[WC] TiTaO4 in I4_1md: average DOS within approximately ±0.4 eV of the Fermi level = 0.454 states/eV per atom, spin polarization near EF = 63.52 %, maximum atom-resolved spin moment = 0.643 μ_B
[rVV10] Nb3SeTe8 in C2/m, +1.12% shear strain between [100] and [010]: average DOS within approximately ±0.4 eV of the Fermi level = 0.725 states/eV per atom, energy difference ΔE with respect to the unstrained lattice = 0.111 meV atom⁻¹, shear stress τ = 0.111 GPa
[WC] Mg3Zn5Ge4 in P-43m: average DOS within approximately ±0.4 eV of the Fermi level = 0.157 states/eV per atom
[DFT-PBEsol] Mg3Al in Fmmm: average DOS within approximately ±0.4 eV of the Fermi level = 0.422 states/eV per atom, maximum zone-centre vibrational frequency of the computational cell = 281.5 cm⁻¹
[PBEsol+SOC] Co2NiIn3 in P4/mmm: average DOS within approximately ±0.4 eV of the Fermi level = 0.743 states/eV per atom, maximum atom-resolved spin moment = 0.634 μ_B, largest single-atom μ_orb (magnitude) = 0.041 μ_B
[BLYP] Rb2In2PbSn in P4mm (remark: doubtful): average DOS within approximately ±0.4 eV of the Fermi level = 0.418 states/eV per atom
[rev-vdW-DF2] Hf2ZrTi3N6 in C2/m, +1.6% uniaxial strain along [100], other dimensions held: average DOS within approximately ±0.4 eV of the Fermi level = 0.407 states/eV per atom
[r2SCAN+D4] BaAlAs2O8 in P-3m1, on the lattice of BaAlP2O8: average DOS within approximately ±0.4 eV of the Fermi level = 0.520 states/eV per atom
[HISS] ZrSc in Pbcm, 2 + 2 superlattice: average DOS within approximately ±0.4 eV of the Fermi level = 0.875 states/eV per atom
[DFT-PBEsol] Li3Hf2ZrSe6 in P-31m: average DOS within approximately ±0.4 eV of the Fermi level = 0.366 states/eV per atom, Hill shear modulus = 40.46 GPa, E_VRH = 98.48 GPa, maximum zone-centre vibrational frequency of the computational cell = 325.1 cm⁻¹, alloy formation enthalpy from the P-3m1 parent compounds LiZrSe2 and LiHfSe2 = -1.538 meV atom⁻¹, Voigt-Reuss-Hill Poisson ratio ν_VRH = 0.217
[BEEF-vdW] Sc4CuAgGa6 in Fmm2: average DOS within approximately ±0.4 eV of the Fermi level = 0.564 states/eV per atom
[vdW-DF-cx] Ca2La4CoNi3 in Cm: average DOS within approximately ±0.4 eV of the Fermi level = 0.963 states/eV per atom